{"formula": "Ni3RhSc4", "sg": "Pmmm", "xc": "DFT-r2SCAN", "resistivity rise at 300 K [% per K]": 0.36, "resistivity at 77 K [μΩ cm]": 1.6, "resistivity of 8nm wire along best of three axes at 300 K [μΩ cm]": 18, "current weighted mean free path at 300 K [nm]": 9.9, "Drude lifetime at 300 K [fs]": 16, "electronic thermal conductivity by Wiedemann Franz at 300 K [W/(m K)]": 78}
{"formula": "YIr2Si2", "sg": "I4/mmm", "xc": "PBEsol + spin-orbit coupling", "resistivity rise at 300 K [% per K]": 0.38, "resistivity at 77 K [μΩ cm]": 2.7, "resistivity of 8nm wire along best of three axes at 300 K [μΩ cm]": 21, "current weighted mean free path at 300 K [nm]": 9.7, "Drude lifetime at 300 K [fs]": 14, "electronic thermal conductivity by Wiedemann Franz at 300 K [W/(m K)]": 39}
{"formula": "Ge7Zr10", "sg": "P-31m", "xc": "DFT-r2SCAN", "resistivity rise at 300 K [% per K]": 0.36, "resistivity at 77 K [μΩ cm]": 9.7, "resistivity of 8nm wire along best of three axes at 300 K [μΩ cm]": 41, "current weighted mean free path at 300 K [nm]": 4.5, "Drude lifetime at 300 K [fs]": 12, "electronic thermal conductivity by Wiedemann Franz at 300 K [W/(m K)]": 11}
{"formula": "Bi3Sc4Te", "sg": "Cmmm", "xc": "PBEsol + spin-orbit coupling", "resistivity rise at 300 K [% per K]": 0.36, "resistivity at 77 K [μΩ cm]": 4.2, "resistivity of 8nm wire along best of three axes at 300 K [μΩ cm]": 41, "current weighted mean free path at 300 K [nm]": 9.4, "Drude lifetime at 300 K [fs]": 16, "electronic thermal conductivity by Wiedemann Franz at 300 K [W/(m K)]": 28}
{"formula": "fcc Ir", "sg": "Fm-3m", "xc": "PBEsol + spin-orbit coupling", "resistivity rise at 300 K [% per K]": 0.36, "resistivity at 77 K [μΩ cm]": 0.73, "resistivity of 8nm wire along best of three axes at 300 K [μΩ cm]": 11, "current weighted mean free path at 300 K [nm]": 8.2, "Drude lifetime at 300 K [fs]": 9.6, "electronic thermal conductivity by Wiedemann Franz at 300 K [W/(m K)]": 150}
{"formula": "La5P4S", "sg": "Immm", "xc": "DFT-r2SCAN", "resistivity rise at 300 K [% per K]": 0.38, "resistivity at 77 K [μΩ cm]": 3.3, "resistivity of 8nm wire along best of three axes at 300 K [μΩ cm]": 53, "current weighted mean free path at 300 K [nm]": 14, "Drude lifetime at 300 K [fs]": 21, "electronic thermal conductivity by Wiedemann Franz at 300 K [W/(m K)]": 28}
{"formula": "BaRh2Sn2", "sg": "I4/mmm", "xc": "PBEsol + spin-orbit coupling", "resistivity rise at 300 K [% per K]": 0.34, "resistivity at 77 K [μΩ cm]": 5.7, "resistivity of 8nm wire along best of three axes at 300 K [μΩ cm]": 32, "current weighted mean free path at 300 K [nm]": 10, "Drude lifetime at 300 K [fs]": 16, "electronic thermal conductivity by Wiedemann Franz at 300 K [W/(m K)]": 27}
{"formula": "ThSi", "sg": "Pnma", "xc": "DFT-r2SCAN", "resistivity rise at 300 K [% per K]": 0.37, "resistivity at 77 K [μΩ cm]": 9.7, "resistivity of 8nm wire along best of three axes at 300 K [μΩ cm]": 72, "current weighted mean free path at 300 K [nm]": 4.6, "Drude lifetime at 300 K [fs]": 10, "electronic thermal conductivity by Wiedemann Franz at 300 K [W/(m K)]": 12}
{"formula": "DyZn12", "sg": "I4/mmm", "xc": "DFT-r2SCAN", "resistivity rise at 300 K [% per K]": 0.35, "resistivity at 77 K [μΩ cm]": 1.9, "resistivity of 8nm wire along best of three axes at 300 K [μΩ cm]": 15, "current weighted mean free path at 300 K [nm]": 17, "Drude lifetime at 300 K [fs]": 14, "electronic thermal conductivity by Wiedemann Franz at 300 K [W/(m K)]": 73}
{"formula": "Pt4Si", "sg": "P4/nmm", "xc": "PBEsol + spin-orbit coupling", "resistivity rise at 300 K [% per K]": 0.35, "resistivity at 77 K [μΩ cm]": 2.4, "resistivity of 8nm wire along best of three axes at 300 K [μΩ cm]": 23, "current weighted mean free path at 300 K [nm]": 11, "Drude lifetime at 300 K [fs]": 18, "electronic thermal conductivity by Wiedemann Franz at 300 K [W/(m K)]": 59}
{"formula": "PdSnY", "sg": "P-62m", "xc": "PBEsol + spin-orbit coupling", "resistivity rise at 300 K [% per K]": 0.35, "resistivity at 77 K [μΩ cm]": 6.2, "resistivity of 8nm wire along best of three axes at 300 K [μΩ cm]": 33, "current weighted mean free path at 300 K [nm]": 9.3, "Drude lifetime at 300 K [fs]": 18, "electronic thermal conductivity by Wiedemann Franz at 300 K [W/(m K)]": 23}
{"formula": "Al2LaSiZn", "sg": "I4mm", "xc": "DFT-r2SCAN", "resistivity rise at 300 K [% per K]": 0.38, "resistivity at 77 K [μΩ cm]": 3.5, "resistivity of 8nm wire along best of three axes at 300 K [μΩ cm]": 32, "current weighted mean free path at 300 K [nm]": 6.0, "Drude lifetime at 300 K [fs]": 8.0, "electronic thermal conductivity by Wiedemann Franz at 300 K [W/(m K)]": 29}
{"formula": "CuPd3Zr2", "sg": "P4mm", "xc": "DFT-r2SCAN", "resistivity rise at 300 K [% per K]": 0.35, "resistivity at 77 K [μΩ cm]": 2.0, "resistivity of 8nm wire along best of three axes at 300 K [μΩ cm]": 27, "current weighted mean free path at 300 K [nm]": 19, "Drude lifetime at 300 K [fs]": 27, "electronic thermal conductivity by Wiedemann Franz at 300 K [W/(m K)]": 65}
{"formula": "CaSi3", "sg": "I4/mmm", "xc": "DFT-r2SCAN", "resistivity rise at 300 K [% per K]": 0.39, "resistivity at 77 K [μΩ cm]": 3.3, "resistivity of 8nm wire along best of three axes at 300 K [μΩ cm]": 34, "current weighted mean free path at 300 K [nm]": 6.8, "Drude lifetime at 300 K [fs]": 8.2, "electronic thermal conductivity by Wiedemann Franz at 300 K [W/(m K)]": 26}
{"formula": "Ag2Pd", "sg": "C2/m", "xc": "DFT-r2SCAN", "resistivity rise at 300 K [% per K]": 0.35, "resistivity at 77 K [μΩ cm]": 0.35, "resistivity of 8nm wire along best of three axes at 300 K [μΩ cm]": 8.2, "current weighted mean free path at 300 K [nm]": 56, "Drude lifetime at 300 K [fs]": 53, "electronic thermal conductivity by Wiedemann Franz at 300 K [W/(m K)]": 360}
{"formula": "Cu2ZnZr3", "sg": "Fd-3m", "xc": "DFT-r2SCAN", "resistivity rise at 300 K [% per K]": 0.35, "resistivity at 77 K [μΩ cm]": 49, "resistivity of 8nm wire along best of three axes at 300 K [μΩ cm]": 260, "current weighted mean free path at 300 K [nm]": 0.88, "Drude lifetime at 300 K [fs]": 3.6, "electronic thermal conductivity by Wiedemann Franz at 300 K [W/(m K)]": 3.0}